DFT results

[r2SCAN] CsYSnCl6 [P312], -0.75% biaxial strain in the (0001) plane: E_strain = 0.306 meV/atom, ⟨σ_∥⟩ (tension positive) = -0.183 GPa
[PET-MAD-S 1.6 (machine-learned potential)] vanadium digermanide (VGe₂) [I4/mmm], shear strain of +3.6% between the [001] and [110] directions: E_strain = 9.164 meV/atom, tangential stress = 5.623 GPa